| formula | case | functional | remark | result |
|---|---|---|---|---|
| a-Al2O3 slab with 7.2 surface OH per nm² | reaction SiH3(nBu) → SiH2(nBu)* + H* (SiH3(nBu) = butylsilane), 1.11 nm² periodic slab, gas held at 10 Pa | transition-state theory on HSE06-D3(BJ)//r2SCAN+rVV10 | r2SCAN+rVV10 missed its lab check on sticking probabilities; includes a surface proton's move; one patch of a glass that a learned potential made; the product can fall back, so it assumes a further step that takes 1 s; the product is barely a minimum; the slab has a lower form; with estimated vibrations | log10 of the net rate per site in s⁻¹, ignoring competing reactions (150 °C) -16.6; log10 of the net rate per site in s⁻¹, ignoring competing reactions (250 °C) -16.4; log10 of the net rate per site in s⁻¹, ignoring competing reactions (350 °C) -16.3; log10 of the net rate per site in s⁻¹, ignoring competing reactions (450 °C) -16.2 |
| amorphous SiO2 with 4.1 OH per nm² | reaction O-H* + Hf(OiPr)4 → O-Hf(OiPr)3* + iPrOH (Hf(OiPr)4 = tetraisopropoxohafnium) at a full inhibitor layer of (dimethylamino)trimethylsilane (bound by SiMe3(NMe2) + H* → SiC3H9* + C2H7N; 2.8 per nm²), 1.45 nm² cell, gas at 10 Pa | transition-state theory on ωB97M-V//r2SCAN+rVV10 | not checked against measurements; one patch of a glass that a learned potential made; the slab has a lower form; with estimated vibrations | log10 of the net rate per site in s⁻¹, ignoring competing reactions (150 °C) -8.3; log10 of the net rate per site in s⁻¹, ignoring competing reactions (250 °C) -8.0; log10 of the net rate per site in s⁻¹, ignoring competing reactions (350 °C) -7.7 |
| clean Cu(111) surface | reaction EtOH → C2H5O* + H* (by C-H scission; EtOH = ethanol), 0.88 nm² periodic slab, gas held at 10 Pa | transition-state theory on optB88-vdW//r2SCAN+rVV10 | r2SCAN+rVV10 missed its lab check on sticking probabilities; assumes that the H is carried off; with estimated vibrations | log10 of the net rate per site in s⁻¹, ignoring competing reactions (150 °C) -8.1; log10 of the net rate per site in s⁻¹, ignoring competing reactions (250 °C) -6.4; log10 of the net rate per site in s⁻¹, ignoring competing reactions (350 °C) -5.2; log10 of the net rate per site in s⁻¹, ignoring competing reactions (450 °C) -4.3 |
| β-Si3N4(0001) with surface group densities of 6.0 nm⁻² (OH) and 6.0 nm⁻² (NH) | reaction O-H* + HfCl4 → O-HfCl3* + HCl, 1.50 nm² periodic slab, gas held at 10 Pa | transition-state theory on HSE06-D3(BJ)//r2SCAN+rVV10 | r2SCAN+rVV10 missed its lab check on sticking probabilities; a lower path may exist; includes a surface proton's move; the slab has a lower form | log10 of the net rate per site in s⁻¹, ignoring competing reactions (150 °C) -7.1; log10 of the net rate per site in s⁻¹, ignoring competing reactions (250 °C) -3.4; log10 of the net rate per site in s⁻¹, ignoring competing reactions (350 °C) -1.7; log10 of the net rate per site in s⁻¹, ignoring competing reactions (450 °C) -1.5 |
| clean Ru(0001) surface | reaction Ti(NMe2)4 → Ti(NMe2)3* + NMe2* (Ti(NMe2)4 = tetrakis(dimethylamido)titanium) at a full inhibitor layer of butanethiol (bound by BuSH → C4H9S* + ½ H2; 5.7 per nm²), less one molecule per cell,, 1.57 nm² periodic slab, gas held at 10 Pa | transition-state theory on r2SCAN+rVV10 | not checked against measurements; from a constrained structure, not a true saddle; the final products' energy is unknown; with estimated vibrations | log10 of the net rate per site in s⁻¹, ignoring competing reactions (150 °C) -59.8; log10 of the net rate per site in s⁻¹, ignoring competing reactions (250 °C) -49.7; log10 of the net rate per site in s⁻¹, ignoring competing reactions (350 °C) -42.8 |
| H/Si(100)-(2×1) at one H per dimer atom | reaction Si-H* + Ru(tmm)(CO)3 → Si-Ru(CO)3(tmm·H)* (Ru(tmm)(CO)3 = tricarbonyl(trimethylenemethane)ruthenium), 1.18 nm² periodic slab, gas held at 10 Pa | transition-state theory on rev-vdW-DF2//r2SCAN+rVV10 | this method missed its lab check on sticking probabilities; from a constrained structure, not a true saddle; the product can fall back, so it assumes a further step that takes 1 s; with estimated vibrations | log10 of the net rate per site in s⁻¹, ignoring competing reactions (150 °C) -13.4; log10 of the net rate per site in s⁻¹, ignoring competing reactions (250 °C) -10.7; log10 of the net rate per site in s⁻¹, ignoring competing reactions (350 °C) -10.0; log10 of the net rate per site in s⁻¹, ignoring competing reactions (450 °C) -10.4 |
| a-HfO2 slab with 6.7 surface OH per nm² | reaction O-H* + Ru(tmm)(CO)3 → O-Ru(CO)3(tmm·H)* (Ru(tmm)(CO)3 = tricarbonyl(trimethylenemethane)ruthenium) at a full inhibitor layer of acetic acid (bound by AcOH + OH* → C2H3O2* + H2O; 6.7 per nm²), less one molecule per cell,, 1.19 nm² periodic slab, gas held at 10 Pa | transition-state theory on rev-vdW-DF2//r2SCAN+rVV10 | not checked against measurements; a surface atom is drawn up, over an unknown barrier; an unconfirmed saddle; one patch of a glass that a learned potential made; the product can fall back, so it assumes a further step that takes 1 s; with estimated vibrations | log10 of the net rate per site in s⁻¹, ignoring competing reactions (150 °C) -23.7; log10 of the net rate per site in s⁻¹, ignoring competing reactions (250 °C) -22.0; log10 of the net rate per site in s⁻¹, ignoring competing reactions (350 °C) -20.8 |
| a-TiO2 slab with 4.1 surface OH per nm² | reaction MoOCl4 → MoOCl3* + Cl*, 1.46 nm² periodic slab, gas held at 10 Pa | transition-state theory on rev-vdW-DF2//r2SCAN+rVV10 | this method missed its lab check on sticking probabilities; a lower path may exist; one patch of a glass that a learned potential made; the product can fall back, so it assumes a further step that takes 1 s | log10 of the net rate per site in s⁻¹, ignoring competing reactions (150 °C) 0.4; log10 of the net rate per site in s⁻¹, ignoring competing reactions (250 °C) -2.5; log10 of the net rate per site in s⁻¹, ignoring competing reactions (350 °C) -4.4; log10 of the net rate per site in s⁻¹, ignoring competing reactions (450 °C) -5.7 |
| TiN (100), bare | reaction iPrOH → OiPr* + H* (by O-H scission, with the H going to the surface's N; iPrOH = isopropanol), 1.16 nm² periodic slab, gas held at 10 Pa | transition-state theory on r2SCAN+rVV10 | this method missed its lab check on sticking probabilities; its electronic state is in doubt; the product can fall back, so it assumes a further step that takes 1 s | log10 of the net rate per site in s⁻¹, ignoring competing reactions (150 °C) -2.3; log10 of the net rate per site in s⁻¹, ignoring competing reactions (250 °C) -4.3; log10 of the net rate per site in s⁻¹, ignoring competing reactions (350 °C) -5.6; log10 of the net rate per site in s⁻¹, ignoring competing reactions (450 °C) -6.6 |
| hydroxylated m-ZrO2(-111) with 4.5 bridging OH/nm² | reaction Zr(NMe2)4 → Zr(NMe2)3* + NMe2* (with further changes of bonds; Zr(NMe2)4 = tetrakis(dimethylamido)zirconium), 1.33 nm² periodic slab, gas held at 10 Pa | transition-state theory on rev-vdW-DF2//r2SCAN+rVV10 | this method missed its lab check on sticking probabilities; a lower path may exist; includes a rearrangement of the surface; other bonds change too; with estimated vibrations | log10 of the net rate per site in s⁻¹, ignoring competing reactions (150 °C) -3.1; log10 of the net rate per site in s⁻¹, ignoring competing reactions (250 °C) 0.0; log10 of the net rate per site in s⁻¹, ignoring competing reactions (350 °C) -0.7; log10 of the net rate per site in s⁻¹, ignoring competing reactions (450 °C) -1.7 |
| clean Mo(110) surface | reaction MoO2Cl2 → MoO2Cl* + Cl* at a full inhibitor layer of benzenethiol (bound by PhSH → C6H5* + S* + ½ H2; 2.0 per nm²), 1.54 nm² periodic slab, gas held at 10 Pa | transition-state theory on optB88-vdW//r2SCAN+rVV10 | not checked against measurements; an upper limit; other bonds change too; with estimated vibrations | log10 of the net rate per site in s⁻¹, ignoring competing reactions (250 °C) 4.2; log10 of the net rate per site in s⁻¹, ignoring competing reactions (400 °C) 4.2; log10 of the net rate per site in s⁻¹, ignoring competing reactions (550 °C) 4.1 |
| clean W(110) surface | reaction Mo(CO)6 → Mo(CO)5* + CO* at a full inhibitor layer of trimethylamine (bound by NMe3 → C3H8N* + ½ H2; 3.4 per nm²), 1.48 nm² periodic slab, gas held at 10 Pa | transition-state theory on r2SCAN+rVV10 | not checked against measurements; from a constrained structure, not a true saddle; other bonds change too; the inhibitors move aside, over an unknown barrier; the top may be a constrained point on the way into the layer; with estimated vibrations | log10 of the net rate per site in s⁻¹, ignoring competing reactions (150 °C) -3.7; log10 of the net rate per site in s⁻¹, ignoring competing reactions (250 °C) -3.4; log10 of the net rate per site in s⁻¹, ignoring competing reactions (350 °C) -3.2 |